{"compound": "La2IrPt3As4", "space_group": "P-4m2, #115", "method": "r²SCAN", "mean atomic volume [Å³/atom]": 19.6}
{"compound": "VAgAl", "space_group": "P4/nmm", "method": "r²SCAN", "formation enthalpy [eV atom⁻¹]": -0.17}
{"compound": "Ba2PdPt3Sb4", "space_group": "P-4m2", "method": "r²SCAN", "mean atomic volume [Å³/atom]": 24.4}
{"compound": "YCu3Rh4O12", "space_group": "Im-3, #204", "method": "r²SCAN", "slope of E_g versus pressure [meV/GPa]": -2.1, "calculated volume deformation potential of the band gap a_V [eV]": 0.50, "calculated volume deformation potential of the minimum direct band gap [eV]": -0.07, "inverse volume compressibility [GPa]": 239}
{"compound": "Zn3V2TeO10", "space_group": "P21/c", "method": "r²SCAN", "stiffness coefficient c46 [GPa]": 0.7}
{"compound": "Ru2HfAl", "space_group": "P4/mmm, #123", "method": "r²SCAN", "Ru 4d orbital occupancy per atom": 7.5, "occupied Ru 4d band center relative to the Fermi level [eV]": -2.08, "Hf 5d orbital occupancy per atom": 2.8, "occupied Hf 5d band center relative to the Fermi level [eV]": -2.58, "Al 3p orbital occupancy per atom": 2.1, "occupied Al 3p band center relative to the Fermi level [eV]": -3.33}
{"compound": "V4Cr2Ga3C3", "space_group": "C2/c, #15", "method": "r²SCAN", "EFG V_zz (Cr) [×10²¹ V/m²]": 0.48, "asymmetry parameter of the electric field gradient at Cr": 0.87, "unsigned quadrupole coupling constant (QCC) of Cr [MHz]": 1.76, "position of the highest-frequency peak in the chromium NQR spectrum [MHz]": 0.985}
{"compound": "Sc6P3SeS2", "space_group": "C2/m, #12", "method": "r²SCAN", "avg. Bader charge (Sc) [e]": 1.68, "avg. Bader charge (P) [e]": -1.88, "avg. Bader charge (Se) [e]": -1.41, "avg. Bader charge (S) [e]": -1.50}
{"compound": "C8H16CuN2O5", "space_group": "Pmmn", "method": "r2SCAN+rVV10", "density-of-states mass of conduction electrons [m₀]": 10, "effective density of states in the conduction band at 300 K [per cm³]": 8e+20, "energy separation to the next conduction band of the same spin [eV]": 0.00, "valence-band hole effective mass [m₀]": 4.4, "hole density-of-states effective mass [m₀]": 5.3, "effective density of states in the valence band at 300 K [per cm³]": 3e+20}
{"compound": "Cu2TiSe3", "space_group": "P21/m, #11", "method": "r2SCAN+rVV10", "stiffness coefficient c44 [GPa]": 29.0, "stiffness coefficient c55 [GPa]": 20.3, "stiffness coefficient c66 [GPa]": 14.8, "stiffness coefficient c15 [GPa]": 5.6, "stiffness coefficient c25 [GPa]": 10.1, "stiffness coefficient c35 [GPa]": 22.8}
{"compound": "Sr2La4Sb3N2", "space_group": "I4/mmm", "method": "r2SCAN+rVV10", "wavelength at the reflectance minimum [nm]": 720, "reflectance at the dip [%]": 30}
{"compound": "MoPt3Zn2", "space_group": "P4/mmm, #123", "method": "r²SCAN", "width of the energy range where the principal components of Re ε differ in sign [eV]": 0.00, "mean imaginary part of the interband dielectric function from 800 to 2500 nm": 36}
{"compound": "La2IrZn7", "space_group": "P-4m2, #115", "method": "r²SCAN", "remark": "metallic, and in good metals electrons carry most of the heat", "ratio of bulk modulus to shear modulus": 4.21, "v_l [km s⁻¹]": 3.67, "v_t [km s⁻¹]": 1.56, "average elastic wave velocity v_m [km s⁻¹]": 1.76, "T_D [K]": 196, "κ_min [W m⁻¹ K⁻¹]": 0.53}
{"compound": "YCuOS", "space_group": "P21, #4", "method": "r²SCAN", "m_e* [m₀]": 0.79}
{"compound": "Ca3EuZr4O12", "space_group": "Pm, #6", "method": "r²SCAN", "formation enthalpy [eV atom⁻¹]": -3.58}
{"compound": "C12H8Cl2N2", "space_group": "P21/c, #14", "method": "r2SCAN+rVV10", "m_e* [m₀]": 8.80}